compound  symmetry  theory  shear modulus of elasticity [GPa]  Young's modulus of elasticity [GPa]
HgZnTe2  I-42d  r2SCAN+rVV10  19  49
PtIn32As7P24  Cmm2  r2SCAN+rVV10  29  75
YMnTeO6  C2/c  r2SCAN+U  70  182
V8Ga  I4/mmm  DFT (r2SCAN)  50  135